Simulation summary

r²SCAN run on α-aluminum trihydride finished: formation enthalpy = -0.1 eV atom⁻¹; vs experiment: formation enthalpy -12 kJ/mol (298 K, calorimetry)
r²SCAN run on rhombohedral Cs1 H3 Mg1 in R-3m, rhombohedral finished: formation enthalpy = -0.3 eV atom⁻¹